DFT results

Crystal; Space group; Method; Result
Hf2ZrSi2; P4/mbm; r²SCAN; "imaginary dielectric function ε2 (interband only) at 3 eV 13; imaginary dielectric function ε2 (interband only) at 5 eV 12"
Zr9Cu2P4; No. 127; r²SCAN; "imaginary dielectric function ε2 (interband only) at 0.5 eV 74; imaginary dielectric function ε2 (interband only) at 0.75 eV 42; imaginary dielectric function ε2 (interband only) at 1 eV 28; imaginary dielectric function ε2 (interband only) at 1.25 eV 23; imaginary dielectric function ε2 (interband only) at 1.5 eV 20; imaginary dielectric function ε2 (interband only) at 2 eV 19"